Formula, Symmetry, Case, Method, Result
Au5 Ge3 La2, "Ibam, orthorhombic", -, DFT-r2SCAN, La-site Vzz 1.10 ×10²¹ V/m²; La quadrupolar asymmetry parameter ηQ 0.53; magnitude of the La quadrupole coupling constant 5.47 MHz; highest NQR transition frequency for La 1.14 MHz
MnHClF2, P21/m, -, DFT-HSE06, calculated minimum direct band gap 5.83 eV
Au2 Cu1 Pd5, "I4/mmm, tetragonal", -, DFT-r2SCAN, nearest-neighbour Cu–Au distance 2.75 angstrom; nearest-neighbour Pd–Au distance 2.75 angstrom; shortest Pd–Pd bond length 2.75 angstrom
K3 La2 S6 Sm1, "C2/m, monoclinic", -, r2SCAN+rVV10, volume 28.0 Å³ per atom
La1 Pt10 Y1, "Pmmm, orthorhombic", -, DFT-r2SCAN, Drude plasma frequency 4.82 eV; root-mean-square Fermi velocity 5.01 ×10⁵ m/s; product of resistivity and mean free path 11.1 ×10⁻¹⁶ Ω m²; minimum plasma frequency 4.16 eV; plasma frequency along the direction where it is highest 5.90 eV; resistivity × MFP along the best axis 7.49 ×10⁻¹⁶ Ω m²
Pt3 Sr3 Zn8, "Immm, orthorhombic", -, DFT-r2SCAN, "5d-projected electron count per Pt site in the occupied bands 9.5; platinum 5d band centre (filled states only, Fermi level at zero) -3.06 eV; 3d-projected electron count per Zn site in the occupied bands 10; zinc 3d band centre (filled states only, Fermi level at zero) -7.46 eV"
Mo1 W1, "P4/nmm, tetragonal", -, DFT-r2SCAN, average partial charge on tungsten by Bader partitioning -0.06 e; average partial charge on molybdenum by Bader partitioning 0.06 e
Br2 F1 Pu1, "P63/mmc, hexagonal", -, r2SCAN+rVV10, magnetization M 1.25 μB per atom
Ag5AuTe6, C2/m, -, r2SCAN+rVV10, volume 24.3 Å³ per atom
NbPdPt, Imm2, -, DFT-r2SCAN, interband imaginary permittivity ε″ at 3 eV 23; interband imaginary permittivity ε″ at 5 eV 9.8
Ni2 Sb1 Se3, "R-3m, rhombohedral", antimony-121 Mössbauer spectra, r2SCAN+rVV10, "δIS (Sb, rel. to InSb) -3.62 mm/s; Sb quadrupole coupling constant 1.50 mm/s; Sb-site Vzz -3.42 ×10²¹ V/m²; Sb quadrupolar asymmetry parameter ηQ 0.00"
Na3 Te6 U1 Y2, "C2/m, monoclinic", -, r2SCAN+rVV10, electron m* (∥ b) 0.43 mₑ; conduction-band effective mass at 7° from the a axis 0.45 mₑ; electron effective mass at 7° from the normal to the ab plane 0.63 mₑ
La4GePS2, P2/m, -, r2SCAN+rVV10, La 5d partial density of states at the Fermi level per eV per La atom 0.38; La 4f partial density of states at the Fermi level per eV per La atom 0.058; Ge 4s partial density of states at the Fermi level per eV per Ge atom 0.001; Ge 4p partial density of states at the Fermi level per eV per Ge atom 0.16; P 3p partial density of states at the Fermi level per eV per P atom 0.053; S 3p partial density of states at the Fermi level per eV per S atom 0.044
Ir3 Nb1 W2, "P4/mmm, tetragonal", -, DFT-r2SCAN, B0 328 GPa
Nb1 Pd1 Zn2, "P4/mmm, tetragonal", -, DFT-r2SCAN, average partial charge on niobium by Bader partitioning 0.60 e; average partial charge on palladium by Bader partitioning -0.52 e; average partial charge on zinc by Bader partitioning -0.04 e
Pr1 Re2, "P63/mmc, hexagonal", -, DFT-r2SCAN, DOS at the Fermi level 0.75 per eV per atom
Ir1 Mg2 Sb1, "P63/mmc, hexagonal", -, DFT-r2SCAN, "5d-projected electron count per Ir site in the occupied bands 8.5; iridium 5d band centre (filled states only, Fermi level at zero) -3.18 eV; 5s-projected electron count per Sb site in the occupied bands 1.7; antimony 5s band centre (filled states only, Fermi level at zero) -10.76 eV; 5p-projected electron count per Sb site in the occupied bands 4.0; antimony 5p band centre (filled states only, Fermi level at zero) -4.46 eV"
Pt6AgB3, Cm, -, DFT-r2SCAN, volume 13.9 Å³ per atom
scheelite-type CsTcO4, I41/a, -, DFT-r2SCAN, average partial charge on cesium by Bader partitioning 0.93 e; average partial charge on technetium by Bader partitioning 2.59 e; average partial charge on oxygen by Bader partitioning -0.88 e
Ba1 Be2 H6, "C2/c, monoclinic", -, DFT-r2SCAN, hull distance 46 meV atom⁻¹; cohesive energy of the solid 2.96 eV per atom; calculated density 2.84 g cm⁻³
Li8 Po1 Sb2, "Immm, orthorhombic", -, r2SCAN shifted to the HSE06 gap, RI at 589 nm (along a) 3.13; refractive index at 589 nm for light polarized along b 3.39; refractive index nc at 589 nm 3.30
Rh1 Sm1 Sn1, "P-62m, hexagonal", -, DFT-r2SCAN, DOS at the Fermi level 0.80 per eV per atom
Ni8 Sn1, "I4/mmm, tetragonal", tin-119 Mössbauer spectra, DFT-r2SCAN, Sn isomer shift δ (vs. CaSnO3 or SnO2) 1.31 mm/s; Sn quadrupole splitting -0.06 mm/s; Sn-site Vzz 0.70 ×10²¹ V/m²; Sn quadrupolar asymmetry parameter ηQ 0.00
Ba2 N3 Ta1, "Cmce, orthorhombic", -, DFT-r2SCAN, mean Bader atomic volume of barium 26.2 Å³; mean Bader atomic volume of tantalum 12.3 Å³; mean Bader atomic volume of nitrogen 19.2 Å³